Formula & Symmetry & Method & v$_{F}$ [10⁵ m/s] \\
\hline
Rh$_{4}$Zr$_{3}$ & R-3 & r2SCAN & 2.55 \\
CdPtPa & P-62m & r2SCAN & 2.48 \\
La4Ru3 & I-43d & r2SCAN & 1.97 \\
VNbAs & Pnma & r2SCAN & 3.68 \\
PaOs2 & Fd-3m & r2SCAN & 2.24 \\
IrMoSi & Pnma & r2SCAN & 2.30 \\
OsHf$_{3}$Sc$_{3}$Sb$_{2}$ & P-62m & r2SCAN & 2.17 \\
C15 HfV2 & Fd-3m & r2SCAN & 2.23 \\